Computed values

With r2SCAN, we obtain for orthorhombic Zr₂TiIr₂RhIn₃ [Amm2] an E_mix (ref. Zr₃Ir₂RhIn₃ and Ti₃Ir₂RhIn₃, both P6̄2m) of 13.69 meV per atom.